Crystal, Space group, Theory, Remark, Result
CaHf2ZrN4, P6_3/mmc, r2SCAN meta-GGA, -, density 9.13 g/cm³; energy above competing phases -6 meV/atom; cohesive energy 6.87 eV/atom; states at Fermi level 0.09 per eV per atom
SmAg7Mn7InF48, P1, r2SCAN+U, 4f moments left out, lead of parallel spins over the best other order -11.5 meV per magnetic atom
Hf3Co34Ga33, P4/m, r2SCAN meta-GGA, -, shear modulus 84 GPa; Young's modulus 217 GPa
Y16ZnSi11, P-4, r2SCAN meta-GGA, -, bulk modulus 71 GPa